{"formula": "MnLiAsO", "sg": "Pmma, #51", "xc": "r²SCAN+rVV10", "reflectance (589 nm) [%]": 46.87, "refractive index at a wavelength of 589 nm": 3.322, "optical constant k at λ = 589 nm": 2.516, "refractive index at a wavelength of 193 nm": 1.349, "optical constant k at λ = 193 nm": 1.312}
{"formula": "Al₃Au₂IrHf₃", "sg": "P-62m, #189", "case": "under 12 GPa pressure", "xc": "r2SCAN meta-GGA", "reflectance (589 nm) [%]": 48.95, "refractive index at a wavelength of 589 nm": 3.263, "optical constant k at λ = 589 nm": 2.719, "refractive index at a wavelength of 193 nm": 1.993, "optical constant k at λ = 193 nm": 1.951}
{"formula": "HgPt₂Sc", "sg": "P4/mmm, #123", "xc": "M11-L", "reflectance (589 nm) [%]": 51.93, "refractive index at a wavelength of 589 nm": 3.126, "optical constant k at λ = 589 nm": 2.998, "refractive index at a wavelength of 193 nm": 1.118, "optical constant k at λ = 193 nm": 1.723}
{"formula": "NbSi7C8", "sg": "P3m1", "xc": "r2SCAN meta-GGA", "reflectance (589 nm) [%]": 25.62, "refractive index at a wavelength of 589 nm": 3.038, "optical constant k at λ = 589 nm": 0.181, "refractive index at a wavelength of 193 nm": 3.471, "optical constant k at λ = 193 nm": 1.226}